Formula & Case & Theory & Remark & Al 2p3/2 binding energy shift relative to the substrate peak [eV] \\
\hline
a-Al$_2$O$_3$ functionalized with OH at 7.2 groups/nm² & surface Al atom (bonded to 4 O, and to F of the adsorbate; 1.1 Å below the adsorbate-free surface's top heavy atom) beside reacted HF (split into F (on Al) and H (on O)), θ = 0.90 nm⁻² & HSE06 ΔSCF on r²SCAN+rVV10 geometries & its lab check passed, but had no case like this; one small patch, and a learned potential made the glass; the surface is metastable, as it has a lower form; other products may be lower & 0.83 \\